Simulation summary

| compound | symmetry | case | functional | remark | result |
|---|---|---|---|---|---|
| rutile magnesium fluoride | - | substitutional Sb impurity at the Mg site, with the pure elements as reservoirs | r²SCAN with HSE06 band edges | not checked against measurements | formation energy (E_F = E_g/2) 6.49 eV; favoured charge state with the Fermi energy at the middle of the band gap 1 e |
| 2H-WS2 | P63/mmc | interstitial Ag, with the pure elements as reservoirs | HSE06 hybrid DFT | a lower state may be missing; not checked against measurements | formation energy (E_F = E_g/2) 2.28 eV; favoured charge state with the Fermi energy at the middle of the band gap 1 e; defect formation energy of the +1 charge state for E_F at the valence band edge 1.48 eV; defect formation energy of the 0 charge state for E_F at the valence band edge 2.88 eV |
| HfZrO4 | Cmmm | In on Zr's site, with the pure elements as reservoirs | r²SCAN with HSE06 band edges | not checked against measurements | formation energy (E_F = E_g/2) 5.87 eV; favoured charge state with the Fermi energy at the middle of the band gap -1 e |
| bixbyite scandium oxide | - | Al in an interstitial position, with the pure elements as reservoirs | rev-vdW-DF2 with HSE06 band edges | a lower state may be missing; an unsure finite-size correction; not checked against measurements | formation energy (E_F = E_g/2) 0.42 eV; favoured charge state with the Fermi energy at the middle of the band gap 3 e |
| Aurivillius-phase SrBi2Ta2O9 | Cmc21 | K on Bi's site, with the pure elements as reservoirs | HSE06 hybrid DFT | not checked against measurements | formation energy (E_F = E_g/2) 0.16 eV; favoured charge state with the Fermi energy at the middle of the band gap -2 e; defect formation energy of the -2 charge state for E_F at the valence band edge 3.95 eV |
| rutile tin dioxide | P4₂/mnm | substitutional C impurity at the Sn site, with the pure elements as reservoirs | rev-vdW-DF2 with HSE06 band edges | not checked against measurements | formation energy (E_F = E_g/2) 5.06 eV; favoured charge state with the Fermi energy at the middle of the band gap 0.00 e |
| zinc-blende aluminum arsenide | - | substitutional Cd impurity at the Al site, with the pure elements as reservoirs | r²SCAN with HSE06 band edges | not checked against measurements | formation energy (E_F = E_g/2) 1.33 eV; favoured charge state with the Fermi energy at the middle of the band gap -1 e |
| ZnInGaO₄ (indium gallium zinc oxide) | R3m | substitutional Na impurity at the Zn site, with the pure elements as reservoirs | rev-vdW-DF2 with HSE06 band edges | not checked against measurements | formation energy (E_F = E_g/2) 1.58 eV; favoured charge state with the Fermi energy at the middle of the band gap -1 e |
| α-SnO | P4/nmm | Ta on Sn's site, with the pure elements as reservoirs | r²SCAN+rVV10 with HSE06 band edges | an unsure finite-size correction; not checked against measurements | formation energy (E_F = E_g/2) -0.26 eV; favoured charge state with the Fermi energy at the middle of the band gap 2 e |
| monoclinic ZrO2 | P21/c | interstitial H, with the pure elements as reservoirs | HSE06 hybrid DFT | a lower state may be missing; not checked against measurements | formation energy (E_F = E_g/2) -0.16 eV; favoured charge state with the Fermi energy at the middle of the band gap 1 e; defect formation energy of the +1 charge state for E_F at the valence band edge -2.79 eV; defect formation energy of the -1 charge state for E_F at the valence band edge 5.30 eV |
| diamond cubic silicon | - | N in an interstitial position, with the pure elements as reservoirs | rev-vdW-DF2 with HSE06 band edges | a lower state may be missing; not checked against measurements | formation energy (E_F = E_g/2) 1.22 eV; favoured charge state with the Fermi energy at the middle of the band gap 0.00 e |
| wurtzite zinc oxide | P6₃mc | substitutional K impurity at the Zn site, with the pure elements as reservoirs | rev-vdW-DF2 with HSE06 band edges | not converged with the cell's size; not checked against measurements | formation energy (E_F = E_g/2) 2.42 eV; favoured charge state with the Fermi energy at the middle of the band gap -1 e |
| AlSb (aluminum antimonide) | F4̄3m | substitutional As impurity at the Sb site, with the pure elements as reservoirs | r²SCAN+rVV10 with HSE06 band edges | not checked against measurements | formation energy (E_F = E_g/2) -0.53 eV; favoured charge state with the Fermi energy at the middle of the band gap 0.00 e |
| zinc-blende InAs | F-43m | Hf on In's site, with the pure elements as reservoirs | rev-vdW-DF2 with HSE06 band edges | not checked against measurements | formation energy (E_F = E_g/2) -0.42 eV; favoured charge state with the Fermi energy at the middle of the band gap 1 e |
| h-BN | P63/mmc | La on B's site, with the pure elements as reservoirs | HSE06 hybrid DFT | a hybrid suits this metal reservoir poorly; not checked against measurements | formation energy (E_F = E_g/2) 4.46 eV; favoured charge state with the Fermi energy at the middle of the band gap 0.00 e; defect formation energy of the +1 charge state for E_F at the valence band edge 3.69 eV; defect formation energy of the 0 charge state for E_F at the valence band edge 4.46 eV; defect formation energy of the -1 charge state for E_F at the valence band edge 9.49 eV |
| ordered In₀.₁₂₅Al₀.₈₇₅N | Cm | substitutional Co impurity at the In site, an ordered alloy, with the pure elements as reservoirs | r²SCAN with HSE06 band edges | not checked against measurements | formation energy (E_F = E_g/2) 0.87 eV; favoured charge state with the Fermi energy at the middle of the band gap 0.00 e |